Simulation summary

| formula | symmetry | system | theory | lattice constant a [Å] | lattice constant b [Å] | lattice constant c [Å] | density [g/cm³] | mean distance to the nearest neighbour [Å] | shortest distance from W to its first shell of neighbours [Å] |
|---|---|---|---|---|---|---|---|---|---|
| orthorhombic Rh5W3 | Amm2 | 1.5 GPa | r2SCAN | 4.383 | 5.457 | 9.551 | 15.50 | 2.692 | 2.687 |